Calculated properties

Compound & Symmetry & System & Functional & Remark & Near-Fermi-level density of states (DOS, window half-width ≈ 0.4 eV) [states/eV per atom] \\
\hline
WTi3O8 & Cmmm & neutral O vacancy (site 2 of 3), 24-atom cell & PW91 & doubtful & 0.527 \\